At the r2SCAN+rVV10 level, B4 MgS (temperature: 300) shows a lattice thermal conductivity along the most conductive direction at room temperature (BTE, r2SCAN) of 40.40 W m⁻¹ K⁻¹, a κL (avg., isotopically pure, 300 K, r2SCAN-BTE) of 40.89 W m⁻¹ K⁻¹, a Γ_4ph/Γ_total of heat-carrying phonons at room temperature (r2SCAN, BTE) of 14.2 %, a phonon MFP at 50% of cumulative κL at room temperature from the Boltzmann transport equation with r2SCAN of 66.8 nm, a κ_lat along the a axis at room temperature from the phonon Boltzmann equation in r2SCAN of 37.85 W m⁻¹ K⁻¹ and a r2SCAN lattice thermal conductivity κL in the b direction at room temperature from the phonon Boltzmann equation of 37.85 W m⁻¹ K⁻¹.

According to r2SCAN meta-GGA, Ag2BiZn2GaTe2O12 (space group I41/acd) (temperature: 300) has a lattice thermal conductivity along the most conductive direction at room temperature (BTE, r2SCAN) of 1.57 W m⁻¹ K⁻¹, a κL (avg., isotopically pure, 300 K, r2SCAN-BTE) of 1.44 W m⁻¹ K⁻¹, a Γ_4ph/Γ_total of heat-carrying phonons at room temperature (r2SCAN, BTE) of 13.5 %, a phonon MFP at 50% of cumulative κL at room temperature from the Boltzmann transport equation with r2SCAN of 38.7 nm, a κ_lat along the a axis at room temperature from the phonon Boltzmann equation in r2SCAN of 1.57 W m⁻¹ K⁻¹ and a r2SCAN lattice thermal conductivity κL in the b direction at room temperature from the phonon Boltzmann equation of 1.57 W m⁻¹ K⁻¹.